substitutional N at the O site with added H near the interface between amorphous Al2O3 and bixbyite In2O3(001) (in bixbyite In2O3, 7.2 Å from interface 1) was studied in r²SCAN (remark: one site in one model; shallow levels aren't counted; the passivant doesn't stay bonded at the defect), where its energetically favored charge state for a Fermi energy at the top of the bixbyite In2O3 valence band equals 3 e and its most stable charge state for E_F at the bixbyite In2O3 CBM equals 0.00 e.